Simulation summary

We ran ωB97M-V//r2SCAN+rVV10 on the reaction [C4H7O2]* + HfCp(NMe2)3 → NMe2* + [C4H7O2]Hf(C5H5)(NMe2)2 (HfCp(NMe2)3 = (cyclopentadienyl)tris(dimethylamido)hafnium) at a full inhibitor layer of butanoic acid (bound by nPrCOOH + OH* → C4H7O2* + H2O; 3.4 per nm²), less one molecule per cell, on amorphous SiO2 with 4.1 OH/nm² (1.45 nm² cell) (remark: not checked against measurements; a higher saddle may lie on the way; an unconfirmed saddle; one patch of a glass that a learned potential made; the slab has a lower form) and found that its E_TS − E(separated reactants) is 0.25 eV and its barrier height measured from the adsorbed state is 1.56 eV.
When the reaction HfCp(NMe2)3 → C11H22HfN3* + H* (by C-H scission; HfCp(NMe2)3 = (cyclopentadienyl)tris(dimethylamido)hafnium) at a full inhibitor layer of isopropanol (bound by iPrOH → C3H7O* + ½ H2; 3.8 per nm²), less one molecule per cell, on bare Ru(0001) (1.57 nm² cell) is calculated with rev-vdW-DF2//r2SCAN+rVV10 (remark: not checked against measurements; an unconfirmed saddle; the inhibitors move aside, over an unknown barrier), the E_TS − E(separated reactants) is -0.48 eV, the barrier height measured from the adsorbed state is 0.59 eV and the transition-state destabilization by the inhibitor (positive if raised), inhibited minus uninhibited surface at their respective best sites is 1.85 eV.
When the reaction [C2F3O2]* + Ru(tmm)(CO)3 → [C2F3O2]Ru(tmm)(CO)2* + CO (Ru(tmm)(CO)3 = tricarbonyl(trimethylenemethane)ruthenium) at a full inhibitor layer of CF3COOH (bound by CF3COOH + NH2* → C2O2F3* + NH3; 3.4 per nm²) on amorphous Si3N4 with 4.3×10¹⁴ cm⁻² NH2 and 4.3×10¹⁴ cm⁻² NH (1.16 nm² cell) is calculated with ωB97M-V//r2SCAN+rVV10 (remark: not checked against measurements; an unconfirmed saddle; its edge-sharing tetrahedra may be unusually reactive; one patch of a glass that a learned potential made; the slab has a lower form), the E_TS − E(separated reactants) is 1.02 eV and the barrier height measured from the adsorbed state is 1.61 eV.